First-principles data

the reaction BHN(CH3)2* → N(CH3)2* + BH* on Mo(110) was studied in RPBE//rev-vdW-DF2 (remark: not checked against measurements), where its reaction energy with each species adsorbed separately equals 0.57 eV.

the reaction AlH(Cp)* → AlH* + (Cp)* on Al-terminated Al3Ti(110) was studied in r2SCAN+rVV10//rev-vdW-DF2 (remark: this method puts whole depositions too far uphill), where its reaction energy with each species adsorbed separately equals 0.48 eV.

Within RPBE//r2SCAN+rVV10, the reaction CH3* + H* → CH4(g) (recombinative desorption) at two neighbouring atoms of a step's edge (Ge-CH3 and Ge-H) on otherwise hydrogen-covered silicon (001)-(2×1) surface with SB steps in the nonrebonded configuration (4.73 nm² surface cell) (remark: not checked against measurements; a state with two lone dangling bonds may have a lower, spin-polarized form; its electronic state is in doubt) is found to have a ΔE to the non-interacting products (reaction energy) of 0.69 eV, a ΔE(ads. products), pre-desorption reaction energy of 0.78 eV and a desorption energy of the gaseous product of -0.10 eV.

The reaction SiH2(g) → SiH2* (addition to dangling bonds; the Si atom bridges the two sites) at two bonded surface atoms (bare Si and bare Si) on H-terminated Si(110) except at the reaction site (1.25 nm² surface cell) was studied in r2SCAN+rVV10 (remark: not checked against measurements; a structure isn't fully relaxed), where its reaction energy with the separated reactants as the zero of energy, to the product equals -3.54 eV.

The reaction [C5H13O2Si]* + Ru(tmm)(CO)3 → [C5H13O2Si]Ru(tmm)(CO)2* + CO (Ru(tmm)(CO)3 = tricarbonyl(trimethylenemethane)ruthenium) at a full inhibitor layer of trimethoxy(propyl)silane (bound by Si(nPr)(OMe)3 + H* → SiC5H13O2* + CH4O; 2.5 per nm²), less one molecule per cell, on non-crystalline HfO<sub>2</sub> with 6.7 surface OH groups per square nanometer (1.19 nm² supercell) was studied in rev-vdW-DF2//r2SCAN+rVV10 (remark: not checked against measurements; one patch of a glass that a learned potential made), where its adsorbed-product state energy with respect to the isolated reactants equals 0.89 eV and its ΔE<sub>rxn</sub> (separated reactants → separated products) equals 1.04 eV.

The reaction Ru(cymene)(chd) → Ru(cymene)* + chd* (Ru(cymene)(chd) = (1,3-cyclohexadiene)(p-cymene)ruthenium) at a full inhibitor layer of aniline (bound by aniline → C6H6N* + ½ H2; 1.9 per nm²) on clean Ru(0001) surface (1.57 nm² supercell) was studied in rev-vdW-DF2//r2SCAN+rVV10 (remark: not checked against measurements; a spectator ligand has slipped on or left its metal; its electronic state is in doubt), where its adsorbed-product state energy with respect to the isolated reactants equals 0.36 eV.

Within optB88-vdW//rev-vdW-DF2, cyclo[C(CHCH)CHCHCHCH]* + O* → cyclo[C(CHCH)CCHCHCH]* + OH* on Ir(211) (remark: not checked against measurements) is found to have a reaction energy with each species adsorbed separately of 0.16 eV.

Within HSE06-D3(BJ)//r2SCAN+rVV10, the reaction HfCl3* → HfCl2* + Cl* (further dissociation; following HfCl4 → HfCl3* + Cl*; the grafted Hf is bonded to three N of the surface) on bare β-Si3N4(0001) (1.50 nm² cell) (remark: not checked against measurements) is found to have a reaction energy (ΔE<sub>rxn</sub>) of 0.34 eV.